First-principles data

[r²SCAN on HSE06 geometries] HfO2 (Pca2_1), oxygen self-interstitial (O_i), charge -1, spin 1/2, about C1 symmetry, nucleus: O with 1 O at 2.00 Å and 4 Hf at 2.07 to 2.88 Å, part of the defect and with the most spin (remark: this charge is never the stable one; the electron may be partly the host's own; in a test radical the isotropic part was over 25% off the all-electron value): Fermi contact hyperfine coupling a_iso of ¹⁷O = -89.9 MHz, A_dip(¹⁷O) (A∥ = A_iso + 2A_dip) = -86.2 MHz
[r²SCAN on HSE06 geometries] low quartz (SiO2), complex of a fluorine atom occupying an oxygen lattice site and a boron atom occupying a silicon lattice site (FO–BSi), charge -1, spin 1/2, about C1 symmetry, nucleus: O with 2 Si at 1.61 Å, 3.91 Å from the atom with the most spin (remark: this charge is never the stable one; in a test radical the isotropic part was over 25% off the all-electron value): Fermi contact hyperfine coupling a_iso of ¹⁷O = -5.65 MHz, A_dip(¹⁷O) (A∥ = A_iso + 2A_dip) = -0.72 MHz
[r²SCAN on HSE06 geometries] α-Al2O3 (R-3c), vacancy of O next to a vacancy of O, charge -1, spin 1/2, about Ci symmetry, nucleus: O with 4 Al at 1.86 to 1.96 Å, 3.84 Å from the atom with the most spin, mean of 2 alike (remark: in a test radical the isotropic part was over 25% off the all-electron value): Fermi contact hyperfine coupling a_iso of ¹⁷O = -15.2 MHz, A_dip(¹⁷O) (A∥ = A_iso + 2A_dip) = -1.15 MHz
[PBEsol on HSE06 geometries] hexagonal La2O3 (P-3m1), missing lanthanum atom (VLa), charge -2, spin 1/2, about Cs symmetry, nucleus: O with 4 La at 2.36 to 2.53 Å, 2.98 Å from the atom with the most spin (remark: this charge is never the stable one; the state is in doubt): Fermi contact hyperfine coupling a_iso of ¹⁷O = -2.94 MHz, A_dip(¹⁷O) (A∥ = A_iso + 2A_dip) = -7.37 MHz, C_Q(¹⁷O) = -1.34 MHz, integrated spin magnetization in the atom's Voronoi volume = 0.047 electrons
[PBEsol on HSE06 geometries] HfSiO4 (I4_1/amd), complex of a missing oxygen atom and a nitrogen atom occupying an oxygen lattice site (VO–NO), charge +2, spin 1/2, about Cs symmetry, nucleus: O with 1 Si at 1.63 Å and 2 Hf at 2.13 to 2.28 Å, 2.9 Å from the atom with the most spin, mean of 2 alike: Fermi contact hyperfine coupling a_iso of ¹⁷O = -1.03 MHz, A_dip(¹⁷O) (A∥ = A_iso + 2A_dip) = -2.78 MHz, C_Q(¹⁷O) = -2.79 MHz, integrated spin magnetization in the atom's Voronoi volume = 0.015 electrons
[r²SCAN on HSE06 geometries] cubic Y2O3, oxygen divacancy (VO–VO), charge -1, spin 1/2, about C2 symmetry, nucleus: O with 4 Y at 2.22 to 2.34 Å, 2.34 Å from the atom with the most spin, mean of 2 alike (remark: in a test radical the isotropic part was over 25% off the all-electron value): Fermi contact hyperfine coupling a_iso of ¹⁷O = -9.91 MHz, A_dip(¹⁷O) (A∥ = A_iso + 2A_dip) = -2.57 MHz
[PBEsol on HSE06 geometries] beta-Ga2O3 (C2/m), Co on Ga's site, charge -1, spin 3/2, on the Ga site with 6 O at a mean 2.00 Å, about Cs symmetry, nucleus: O with 2 Ga at 1.81 Å and 1 Co at 2.00 Å, 2.0 Å from the atom with the most spin: Fermi contact hyperfine coupling a_iso of ¹⁷O = -21.9 MHz, A_dip(¹⁷O) (A∥ = A_iso + 2A_dip) = -1.71 MHz, C_Q(¹⁷O) = 5.62 MHz, integrated spin magnetization in the atom's Voronoi volume = 0.079 electrons
[r²SCAN on HSE06 geometries] rutile SnO2, iron atom occupying a tin lattice site (FeSn), charge 0, spin 2, about D2h symmetry, nucleus: O with 1 Fe at 1.91 Å and 2 Sn at 2.11 to 2.12 Å, 1.91 Å from the atom with the most spin, mean of 4 alike (remark: in a test radical the isotropic part was over 25% off the all-electron value): Fermi contact hyperfine coupling a_iso of ¹⁷O = -6.99 MHz, A_dip(¹⁷O) (A∥ = A_iso + 2A_dip) = 2.40 MHz